Crystal, Symmetry, Case, Method, Remark, Result
Sc2LuAlO6, "R3, no. 146", -, DFT-PBE, without LO-TO splitting, highest zone-center phonon frequency 632 cm⁻¹
ordered Hf0.5Ti0.5N, "P-6m2, no. 187", "(11-20) biaxial strain, ε_∥ = -3%, ε_⊥ = 0", DFT-PBE, -, density of states within about 0.2 eV of the Fermi level 0.221 states/eV per atom
WSSe, P-3m1, +2.4% uniaxial strain along [1-100], PBE+D3(BJ), -, lowest optical phonon at the zone centre (negative if imaginary) 26.58 cm⁻¹
TiMoN2, "P-6m2, no. 187", "(10-10) biaxial strain, ε_∥ = -3%, ε_⊥ = 0", DFT-PBE, -, "density of states within about 0.2 eV of the Fermi level 0.371 states/eV per atom; mean Fermi velocity 2.250 10⁵ m/s; energy relative to the unstrained cell 47.29 meV/atom; mean in-plane stress, positive in tension -27.17 GPa"
SnCuO2, "P4mm, no. 99", 3 GPa, DFT (LDA), -, density of states within about 0.2 eV of the Fermi level 0.459 states/eV per atom; mean Fermi velocity 3.430 10⁵ m/s
Sr3VSnO7, "I4mm, no. 107", -, PBE+U, -, formation energy -2.83 eV per atom
Co3Cu, "P-3m1, no. 164", under biaxial strain of +1.5% in the (11-20) plane, MEAM (force field), -, "energy relative to the unstrained cell 4.899 meV/atom; mean in-plane stress, positive in tension 4.580 GPa"
InGa5Te6, -, sheet, DFT (LDA), -, electron affinity 3.58 eV